First-principles data

| formula | case | method | remark | result |
|---|---|---|---|---|
| orthorhombic Pca2₁ Hf₀.₅Zr₀.₅O₂ | (101) film at -3% biaxial strain, one quasi-random Hf16Zr16O64 cell, uniform polarization reversal through the tetragonal structure | r2SCAN | not checked against measurements | spontaneous polarization (half the charge switched along c) 58.0 μC/cm² |
| wurtzite AlN doped with Mg on 6.25% of cation sites and charge-compensated by vacancies on 2.08% of the N sites | stress-free, one quasi-random Al45Mg3N47 cell, uniform polarization reversal through the layered hexagonal structure | LDA | - | spontaneous polarization (half the charge switched along c) 128.4 μC/cm² |
| wurtzite AlN with Y on 33.3% of the cation sites | (0001) film at +1% biaxial strain, one quasi-random Al32Y16N48 cell, uniform polarization reversal through the layered hexagonal structure | r2SCAN | - | spontaneous polarization (half the charge switched along c) 100.1 μC/cm² |
| vacancy-compensated 12.5 cation% Y-doped HfO₂ in the polar Pca21 structure (3.12% of O sites vacant, dopants grouped on neighbouring cation sites) | stress-free, Hf28Y4O62 cell, uniform polarization reversal through the tetragonal structure | r2SCAN | - | spontaneous polarization (half the charge switched along c) 39.9 μC/cm² |
| w-Al₀.₆₇Sc₀.₃₃N:Y with Y at 16.7% of cation sites | (0001) film at -3% biaxial strain, one quasi-random Al24Sc16Y8N48 cell, uniform polarization reversal through the layered hexagonal structure | LDA | - | spontaneous polarization (half the charge switched along c) 109.0 μC/cm² |
| wurtzite-type AlN containing O at 6.25% of anion sites and charge-balancing cation vacancies at 2.08% of cation sites | (0001) film at +1% biaxial strain, Al47N45O3 cell, uniform polarization reversal through the layered hexagonal structure | LDA | - | spontaneous polarization (half the charge switched along c) 126.6 μC/cm² |
| wurtzite ZnS | stress-free, uniform polarization reversal through the layered hexagonal structure | r²SCAN+rVV10 | - | spontaneous polarization (half the charge switched along c) 64.2 μC/cm²; mean travel of the anions relative to the cations 1.569 Å; effective charge of an anion over its travel -1.98 e |
| wurtzite-type Al₀.₇₅Sc₀.₂₅N containing O at 6.25% of anion sites and charge-balancing cation vacancies at 2.08% of cation sites | (0001) film at -2% biaxial strain, one quasi-random Al35Sc12N45O3 cell, uniform polarization reversal through the layered hexagonal structure | LDA | - | spontaneous polarization (half the charge switched along c) 124.5 μC/cm² |